[r²SCAN+rVV10] hydroxylated (101) face of α-cristobalite SiO₂ with 4.9 OH nm⁻² present as single silanols, band of the bend of OH bonded to Si (the lower in wavenumber of 2 such; one mode per cell) at the reacting site after the step O-HfCl3* + iPrOH → O-HfCl2(OiPr)* + HCl (earlier: HfCl4 binds at O-H and loses Cl as HCl), cell covering 1.6 square nanometres (remark: such values missed their lab check in r2SCAN+rVV10; the product may have lower forms): harmonic frequency ω = 871 cm⁻¹
[r²SCAN+rVV10] hydroxylated α-Al₂O₃(0001) with a bridging OH density of 15.3 nm⁻², band of the bend of OH bonded to two Al and Hf (mixed with the bend of OH bonded to two Al; the higher in wavenumber of 2 such; one mode per cell) at the reacting site before the step O-H* + (O)2HfCl2* → (O)3HfCl* + HCl (earlier: HfCl4 binds at O-H and loses Cl as HCl, then the grafted group loses Cl as HCl to another O-H), cell covering 1.4 square nanometres (remark: such values missed their lab check in r2SCAN+rVV10): harmonic frequency ω = 847 cm⁻¹
[r²SCAN+rVV10] Si(001)-2×1 with all other surface sites capped by H, band of the Ge-Si stretch of SiH3 bonded to Ge (mixed with the motion of the slab's own bonds; one mode per cell) at the reacting site after the step SiH3CH3(g) → SiH3* + CH3* (at the two atoms of one dimer (bare Si and bare Ge)), cell covering 2.4 square nanometres (remark: the product may have lower forms; less sure, as it couples to atoms that were held): harmonic frequency ω = 356 cm⁻¹, harmonic frequency ω of the deuterated analog (D for H) = 345 cm⁻¹
[RPBE at r²SCAN's lattice] zinc-blende InP in F-43m, C on P's site next to C on P's site, charge +2, Cs symmetry, local vibrational mode: the highest of 5, mainly a stretch of C-C: ω_harm (64-site cell, 1 k-point) = 1829 cm⁻¹
[HSE06 at r²SCAN's lattice] OZn, complex formed by a substitutional silver impurity at the zinc site and a substitutional silicon impurity at the zinc site, charge +2, C1 symmetry, local vibrational mode: the 2nd highest of 4 (remark: its lab check passed, but had no case like this): harmonic frequency ω = 839 cm⁻¹
[DFT (r2SCAN)] GaN, complex formed by a substitutional calcium impurity at the gallium site and an interstitial fluorine atom, charge -2, Cs symmetry, local vibrational mode: the 8th highest of 8 found about its light atoms, in a phonon gap (remark: its lab check passed, but had no case like this; further local modes may be missing): harmonic frequency ω = 375 cm⁻¹
[rev-vdW-DF2] β-phase Si₃N₄ (0001) surface with areal densities of 6.0 NH₂/nm² and 6.0 NH/nm², band of the wag of NH2 bonded to Hf and Si (mixed with the twist of NH2 bonded to Hf and Si; the highest in wavenumber of 3 such; one mode per cell) at the reacting site before the step N-H* + N-HfCl3* → (N)2HfCl2* + HCl (earlier: HfCl4 binds at N-H and loses Cl as HCl), cell covering 1.5 square nanometres (remark: such values missed their lab check in r2SCAN+rVV10): harmonic frequency ω = 924 cm⁻¹
[DFT-PBEsol] hydroxylated (001) surface of monoclinic HfO₂ with 7.6 bridging OH groups per nm², band of the O-H stretch of OH bonded to two Hf (one mode per cell) at the reacting site before the step O-H* + O-HfCl3* → (O)2HfCl2* + HCl (earlier: HfCl4 binds at O-H and loses Cl as HCl; one surface proton had also moved), cell covering 1.1 square nanometres (remark: such values missed their lab check in r2SCAN+rVV10): harmonic frequency ω = 3726 cm⁻¹
[DFT-PBEsol] bare Al(111), band of the Al-Cl stretch of Cl bonded to Al (one mode per cell) at the reacting site after the step MoCl4* → MoCl3* + Cl* (earlier: MoCl5 dissociates at its bond to Cl), 1.1 nm² cell (remark: such values missed their lab check in r2SCAN+rVV10; the product may have lower forms): harmonic frequency ω = 507 cm⁻¹